Computed values

CdHgZnTe3 (Cm), Cm ordering, 57% unlike pairs
functional: Stillinger-Weber (force field)
configurational energy relative to the ordered Cm structure containing 71% unlike pairs: -0.010 meV per atom